Pt2InSe3 (P-3m1)
functional: r²SCAN+rVV10
net magnetic moment μ: 0.0 Bohr magnetons per atom

Co3Mn2Th (P6/mmm)
functional: OFR2
mass density: 10.08 g/cm^3
density of states at the Fermi level: 0.88 per eV per atom

double perovskite TiZnLa2O6
functional: r2SCAN
lattice thermal conductivity along the most conductive direction at 300 K (BTE, r2SCAN): 3.59 W/mK

Ga3S (R-3m)
functional: r²SCAN+rVV10
net magnetic moment μ: 0.0 Bohr magnetons per atom